Computed values

Formula, System, Theory, Remark, Decadic logarithm of the forward rate coefficient in s⁻¹ at 200 °C, Decadic logarithm of the forward rate coefficient in s⁻¹ at 300 °C, Decadic logarithm of the forward rate coefficient in s⁻¹ at 400 °C
reaction Ru(cod)(CO)3* → Ru(CO)3* + cod* on Ru(0001) precovered with 7.5 CO per nm², "1.59 nm² cell, cod: 1,5-cyclooctadiene", harmonic transition-state theory on rev-vdW-DF2, "this method missed its lab check on clean surfaces' barriers; a ligand is bound by another atom than usual; only an estimate, as no saddle converged; may be too fast, as any rise to the separated fragments isn't counted", -13.8, -9.1, -5.8